DFT results

At the GGA-PBEsol level, ordered Sn0.4Si0.2Ge0.4 (space group R3m) (-2.4% (0001) biaxial strain) shows a mean density of states in a window of roughly ±0.2 eV centred on E_F of 0.149 states/eV per atom, an E_strain of 11.80 meV atom⁻¹ and an average of the two in-plane principal stresses (tension taken as positive) of -3.014 GPa.